DFT results

formula  symmetry  system  functional  total energy per atom referenced to zero strain [meV/atom]  average of the two in-plane principal stresses (tension taken as positive) [GPa]
tetragonal Ba2O6SnTi  #123  (001) in-plane biaxial strain of -0.8%  rigid-ion Morse (force field)  1.440  -2.183